interstitial O near the interface of SiO2 on the polar faces of 4H-SiC, 5.0 Å into the amorphous SiO2 from interface 2, the C face, (000-1), of 4H-SiC against SiO2, bonded to 2 Si at charge 0, bonded to 2 Si at charge -2 by TASK (remark: one site in one model; its depth differs with its charge; the same calculation in HSE06 missed its lab check) → ε(0/-1) − E_VBM, 4H-SiC 0.86 eV